When CuNi6S8 (space group R-3, no. 148) is calculated with r2SCAN, the site moments (Ni) is 0.32 μB.
We ran r2SCAN on CrCoIr6 (space group P-6m2, no. 187) and found that its site moments (Cr) is -2.08 μB and its site moments (Co) is 2.18 μB.
When Cs2NaGdI6 (space group Fm-3m, no. 225) is calculated with r²SCAN+rVV10, the site moments (Gd) is 7.00 μB.
We ran r2SCAN on FeCo3Ge (space group Cmcm, no. 63) and found that its site moments (Fe) is 3.02 μB.